CdSnAs2 (P-4m2), neutral vacant Cd site, 32 atoms/cell by r2SCAN meta-GGA (remark: doubtful: the moment doesn't fit the electron count, so bands are partly filled on this k-mesh) -> theoretical occupied-unoccupied gap 0.000 eV
Hf2Pt2InSb (110) (I-42d), 4.5 Å thick film by r²SCAN+D3(BJ) -> electron affinity 4.1 eV
YbCuSb (P63/mmc), substitutional Zn impurity at the Cu site, 1/8 substitution by r2SCAN meta-GGA (remark: doubtful) -> substitution energy E_sub 0.5 eV
HfMo2O8, neutral vacant O site (2-fold site) in a sheet, 33 atoms/cell by HSE12 (remark: doubtful) -> E_vac − E_VBM 7.5 eV
alpha-Zn3P2 (P42/nmc) by evGW0@r²SCAN -> theoretical maximum bandgap in the neighbourhood of the Fermi energy 1.108 eV, theoretical occupied-unoccupied gap 1.108 eV [experiment: band gap = 1.5 eV]
Nb5Mo3 (P4/mmm) by r2SCAN meta-GGA -> E_form -0.1 eV per atom
Ta5WTiC7 (R3m), substitutional Nb impurity at the Ta site (site 5 of 5), with 20% niobium by HSEsol -> D(E) averaged from about 0.4 eV below to about 0.4 eV above E_F 0.274 states/eV per atom
damiaoite (PtIn2), (311) slab, 9.6 Å thick film by r²SCAN+SOC -> D(E) averaged from about 0.2 eV below to about 0.2 eV above E_F 0.521 states/eV per atom
Al4P3As (Amm2), neutral P vacancy (site 3 of 4), 32-atom cell by DFT (PBEsol) (remark: doubtful: the k-mesh, or the interpolation on it, may be too coarse) -> total spin magnetic moment of the cell 0.481 Bohr magnetons, largest atomic spin magnetic moment 0.050 Bohr magnetons
tetragonal rutile SnO2, substitutional Te impurity at the Sn site, 1/8 substitution by PET-MAD-S 1.6+D3(BJ) (machine-learned potential) -> substitution energy E_sub 3.8 eV
Mn2Al3Si2 (Cm) by HSE06 hybrid DFT -> D(E) averaged from about 0.2 eV below to about 0.2 eV above E_F 0.107 states/eV per atom, near-E_F spin polarization 1.48 %, largest atomic spin magnetic moment 0.906 Bohr magnetons
ordered Y3Sc0.5Al0.5N4 (R-3m) by DD-RSH-CAM -> theoretical maximum bandgap in the neighbourhood of the Fermi energy 1.221 eV, theoretical occupied-unoccupied gap 1.221 eV
Sc4TiN5 (I4/mmm) by PET-OMAD-S (machine-learned potential) (remark: without LO-TO splitting) -> highest optical phonon frequency at Γ 643 cm-1
CoAg3Al3 (11-20) (R3m), 7.1 Å thick film by r2SCAN meta-GGA (remark: doubtful: the cells may differ in a second way, such as a distortion that only some of them made, so their differences needn't come from the stated change) -> D(E) averaged from about 0.2 eV below to about 0.2 eV above E_F 0.337 states/eV per atom, near-E_F spin polarization -16.34 %
ZrCo6Si6 (P6/mmm) by DFT (PBEsol) -> softest optical mode frequency at q = 0 (negative if unstable) -97.39 cm-1
CaYAuSn (F-43m), (110) surface, 12.9 Å film by HSE06 hybrid DFT (remark: doubtful: it includes the strain energy of another functional's geometry) -> γ_surf 0.7 J/m²